At the WC level, the (110) surface of AuO (P21/c) (10.9 Å film) (remark: doubtful: it includes the strain energy of another functional's geometry) shows a surface energy of 1.3 J/m2.
At the GGA-PBEsol level, the (001) facet of tetragonal Ni4S (P-42_1c) (7.5 Å film) shows a surface energy of 2.2 J/m2.
At the PET-OMat-S (machine-learned potential) level, the (010) facet of monoclinic CrRu5 (Cm) (8.0 Å film) shows a surface energy of 3.0 J/m2.
At the vdW-DF-C09 level, the (110) surface of Mo8Cr (I4/mmm) (13.1 Å film) (remark: doubtful: it includes the strain energy of another functional's geometry) shows a surface energy of 3.4 J/m2.
According to GGA-PBEsol, the (001) facet of tetragonal TiPd2 (I4/mmm) (8.6 Å film) has a surface energy of 1.9 J/m2.
According to PET-OMAD-S (machine-learned potential), the (10-10) facet of hexagonal Ru4Pt (P6_3/mmc) (4.7 Å film) has a surface energy of 2.7 J/m2.
According to GGA-PBEsol, the (0001) facet of rhombohedral Cr3Fe (R-3m) (4.8 Å film) has a surface energy of 3.5 J/m2.
According to r²SCAN+rVV10, the (10-11) surface of CoNi2Al2 (R-3m) (9.1 Å film) (remark: doubtful: it includes the strain energy of another functional's geometry) has a surface energy of 2.1 J/m2.
According to GGA-PBEsol, the (11-20) facet of trigonal BeCdHgS3 (P3m1) (5.8 Å film) has a surface energy of 0.3 J/m2.
According to MACE-MPA-0 (machine-learned potential), the (110) facet of tetragonal Fe6PtPdNi2 (P4mm) (3.7 Å film) has a surface energy of 1.9 J/m2.
According to r²SCAN, the (101) surface of LaCr2P2 (I4/mmm) (10.7 Å film) (remark: doubtful) has a surface energy of 1.2 J/m2.
According to r²SCAN, the (100) facet of melilite-type Ba2CuGe2O7 (8.5 Å film) has a surface energy of 1.5 J/m2.
According to HSE, the (110) surface of Co2AlSi (Fm-3m) (5.9 Å film) (remark: doubtful: it includes the strain energy of another functional's geometry) has a surface energy of 2.1 J/m2.
At the HSE level, the (100) surface of Ta6Nb (C2/m) (5.1 Å film) (remark: doubtful: it includes the strain energy of another functional's geometry) shows a surface energy of 2.8 J/m2.
According to r²SCAN, the (11-20) facet of hexagonal YPt2Ga (P6_3/mmc) (10.8 Å film) has a surface energy of 1.4 J/m2.
According to HSE, the (110) facet of orthorhombic BaScAuTe3 (Cmcm) (4.2 Å film) (remark: doubtful: it includes the strain energy of another functional's geometry) has a surface energy of 0.4 J/m2.